First-principles data

Within B3PW91, BaSrAg2P2 [P-3m1, no. 164] is found to have a calculated direct band gap of 1.347 eV.

Within LDA, Cs2ScRuO6 [Fm-3m, no. 225] is found to have a formation energy per atom of -2.04 eV/atom.